Computed values

KAgSnCl6 [P312] by DFT-LDA -> Hill-averaged shear modulus GH 4.95 GPa, modulus of elasticity (Hill average) 13.76 GPa, elastic modulus C11 39.60 GPa, elastic modulus C12 29.51 GPa, elastic modulus C13 15.05 GPa
NaBHfO4 [I-4] by MACE-MPA-0 (machine-learned potential) -> Hill-averaged shear modulus GH 20.02 GPa, modulus of elasticity (Hill average) 53.17 GPa, elastic modulus C11 98.65 GPa, elastic modulus C12 24.03 GPa, elastic modulus C13 32.43 GPa, elastic modulus C33 87.88 GPa
Ba2LiMgAu4Zn4 [C2/m] by PET-OMat-S (machine-learned potential) -> Hill-averaged shear modulus GH 15.37 GPa, modulus of elasticity (Hill average) 41.89 GPa, νH 0.363, longitudinal wave velocity of the polycrystalline aggregate 2.959 km/s, transverse acoustic velocity vT in polycrystalline form 1.373 km/s, θD^el 161.9 K
CaO2 [C2/c] by r2SCAN meta-GGA -> Hill-averaged shear modulus GH 47.46 GPa, modulus of elasticity (Hill average) 122.9 GPa, largest normal-mode wavenumber at the simulation cell's Brillouin-zone center 893.7 cm⁻¹, νH 0.295, longitudinal wave velocity of the polycrystalline aggregate 7.227 km/s, transverse acoustic velocity vT in polycrystalline form 3.897 km/s
La2CoRh2Ni [C2/m] by MACE-MPA-0 (machine-learned potential) -> Hill-averaged shear modulus GH 29.50 GPa, modulus of elasticity (Hill average) 81.22 GPa, largest normal-mode wavenumber at the simulation cell's Brillouin-zone center 208.2 cm⁻¹, mixing enthalpy with respect to R-3m La2Rh3Ni and R-3m La2Co3Ni -9.831 meV atom⁻¹, νH 0.377, longitudinal wave velocity of the polycrystalline aggregate 4.005 km/s
LiMgSb [P63mc] by PET-OMat-S+D3(BJ) (machine-learned potential) -> Hill-averaged shear modulus GH 13.93 GPa, modulus of elasticity (Hill average) 37.00 GPa, elastic modulus C11 67.63 GPa, elastic modulus C12 43.43 GPa, elastic modulus C13 21.37 GPa, elastic modulus C33 39.61 GPa
ScIn2AlN4 [Cmmm] by SevenNet-0 (machine-learned potential) -> Hill-averaged shear modulus GH 79.44 GPa, modulus of elasticity (Hill average) 209.2 GPa, νH 0.317, longitudinal wave velocity of the polycrystalline aggregate 6.834 km/s, transverse acoustic velocity vT in polycrystalline form 3.537 km/s, θD^el 519.4 K
Li2LaYTe4 [P2/m] by PET-MAD-S 1.6 (machine-learned potential) -> Hill-averaged shear modulus GH 17.31 GPa, modulus of elasticity (Hill average) 44.02 GPa, νH 0.272, longitudinal wave velocity of the polycrystalline aggregate 3.258 km/s, transverse acoustic velocity vT in polycrystalline form 1.824 km/s, θD^el 194.5 K